Crystal & Space group & System & Theory & Remark & Result \\
\hline
Hf$_{5}$Mn$_{4}$Ru & P4/mmm, No. 123 & (110) slab, film 4.4 angstroms in thickness & PBEsol+DMFT & - & largest paramagnetic-state d-shell local moment at long times 2.662 μB; max. instantaneous d moment 3.073 μB \\
strontium sulphite (SrSO$_{3}$) & P2$_{1}$/m, No. 11 & (010) slab, film 7.9 angstroms in thickness & HSE06@PBE & - & EA 1.4 eV \\
SrLaCuSe3 & P21/m & - & WC & doubtful: it includes the strain energy of another functional's geometry & heat of formation -1.6 eV/atom \\
TlCuHfS$_{3}$ & Cmcm, No. 63 & (110) slab, film 3.5 angstroms in thickness & PBEsol & - & ionization energy 4.5 eV \\
Zn2SnSiAs4 & I-42m & (100) surface, 11.4 Å film & r2SCAN & - & calculated bandgap energy 0.7 eV \\
ordered TiV$_{4}$Ge$_{0.5}$Si$_{2.5}$ & P1, No. 1 & neutral Va$_\text{Ti}$, 32 atoms per supercell & r2SCAN & - & density of states within about 0.4 eV of the Fermi energy 0.722 states/eV per atom \\
BaAuGe & - & thin film exposing the (11-20) face, about 9 Å thick, orientation given in the ordered crystal's axes, with strontium in place of the outermost barium & HSE06 & - & density of states within about 0.2 eV of the Fermi energy 0.768 states/eV per atom \\
CsTlCl$_{2}$ & R3m, No. 160 & Cd$_\text{Tl}$, dopant: Cd, 14.3% & r2SCAN & - & net magnetic moment of the simulation cell (spin only) 1 μB; largest atomic spin magnetic moment 0.388 μB \\
ordered Ge$_{1.5}$Si$_{1.5}$C & Pm, No. 6 & - & optPBE-vdW & - & reflectivity at 589 nm 40.57 %; refractive index at 589 nm 4.339; optical extinction coefficient at a wavelength of 589 nm 0.835; refractive index at 193 nm 1.279; optical extinction coefficient at a wavelength of 193 nm 2.774 \\
MoRu$_{6}$Co$_{3}$ & P3m1, No. 156 & Ir$_\text{Co}$ (next to 9 Co and 3 Mo), dopant: Ir, 11.1% & r2SCAN & - & density of states within about 0.4 eV of the Fermi energy 0.914 states/eV per atom; spin polarization ratio near the Fermi energy -14.98 %; net magnetic moment of the simulation cell (spin only) 14.41 μB; largest atomic spin magnetic moment 1.887 μB \\
TaPt2 & Cmcm & (001) surface, 4.7 Å film & r2SCAN & - & surface energy σ 1.9 J/m2 \\
Ca$_{2}$MgAu & P4/mmm, No. 123 & - & PBEsol & - & density of states within about 0.4 eV of the Fermi energy 0.702 states/eV per atom \\
Pt2Ni12Si7 & P-6 & neutral Si vacancy (site 1 of 3), 42-atom cell & r2SCAN & - & average nearest-neighbor outward relaxation at the defect site -0.007 Å; maximum atomic displacement in the host lattice 0.154 Å \\
copper trifluoride (CuF$_{3}$) & R-3c, No. 167 & - & r2SCAN & - & unit cell dimension a 5.018 Å; c 12.97 Å \\
IrCu$_{3}$ & R-3m, No. 166 & (11-20) slab, film 6.5 angstroms in thickness & r2SCAN & - & work function φ 4.5 eV \\
strontium trisulfide (SrS$_{3}$) & P-42$_{1}$m, No. 113 & (100) slab, film 13.3 angstroms in thickness & GW (G0W0 from r2SCAN) & - & calculated bandgap energy 3.3 eV \\
PbSn$_{3}$Se$_{4}$ & Cmmm, No. 65 & - & PBEsol & - & volumetric mass density 6.808 g/cc; average nearest-neighbor distance ⟨d$_{NN}$⟩ 2.976 Å; unit cell dimension a 8.472 Å; cell length b 11.97 Å; c 4.229 Å; mean separation ⟨d⟩ between selenium and its 6 closest neighbors 2.993 Å \\
lutetium oxyselenide (Lu$_{2}$O$_{2}$Se) & P6$_{3}$/mmc, No. 194 & - & vdW-DF-cx & - & calculated bandgap energy 2.0 eV \\
KNaPdS$_{2}$ & Cmc2$_{1}$, No. 36 & (010) slab, film 5.5 angstroms in thickness & PBEsol & - & ionization energy 2.9 eV \\
Ga4Mn3YO12 & Im-3 & - & r2SCAN & not the ground state & hole effective mass (harmonic mean over directions) 3.716 mₑ; Voigt–Reuss–Hill shear modulus 109.3 GPa; aggregate Young's modulus Y (VRH) 281.4 GPa; elastic modulus C$_{11}$ 356.0 GPa; elastic modulus C$_{12}$ 153.2 GPa; elastic modulus C$_{44}$ 114.9 GPa \\
VTaC2 & C2/m & (100) surface, 6.5 Å film & r2SCAN+SOC & doubtful: it includes the strain energy of another functional's geometry & surface energy σ 1.5 J/m2 \\
Pb$_{3}$Cd$_{2}$S$_{5}$ & C2/m, No. 12 & neutral Cd$_\text{Pb}$ (site 2 of 2), 30 atoms per supercell & r2SCAN & - & average nearest-neighbor outward relaxation at the defect site -0.160 Å; maximum atomic displacement in the host lattice 0.176 Å \\
Cd$_{6}$S$_{5}$Te & C2, No. 5 & (100) slab, film 6.3 angstroms in thickness & HSE06@PBE & - & EA 3.8 eV \\
Sr2AgGa4Ge3 & C222 & In substituting for Ga (site 2 of 3), 1 in 12 & r2SCAN & - & density of states within about 0.4 eV of the Fermi energy 0.289 states/eV per atom \\
LaTaO4 & I41/a & - & HSEsol & - & calculated lowest direct bandgap 6.418 eV \\
Y$_{3}$Zn$_{2}$Al$_{7}$ & C2/m, No. 12 & - & r2SCAN+SOC & - & density of states within about 0.4 eV of the Fermi energy 0.333 states/eV per atom \\
Zr3Se2Te4 & P-3m1 & Bi substituting for Se, 1 in 8 & LDA & doubtful: it includes the strain energy of another functional's geometry & energy of substitution 2.2 eV \\
TiHfCN & P4mm, No. 99 & vanadium substituting for Ti (next to 5 C and 1 N), 1/12 substitution & HSE06 & doubtful: it includes the strain energy of another functional's geometry & energy of substitution 1.5 eV \\
Ti$_{3}$CuGa$_{3}$ & C2/m, No. 12 & - & r2SCAN & - & heat of formation -0.4 eV/atom \\
PdZn$_{5}$ & Cmmm, No. 65 & (010) slab, film 11.5 angstroms in thickness & r2SCAN & - & work function φ 4.4 eV \\
VRh$_{8}$ & I4/mmm, No. 139 & - & PET-OMAD-S (machine-learned potential) & - & cell volume per atom 13 Å³/atom \\
MoNiP & Pnma, No. 62 & Cr$_\text{Mo}$, 1/8 substitution & MACE-MPA-0 (machine-learned potential) & - & energy of substitution 0.2 eV \\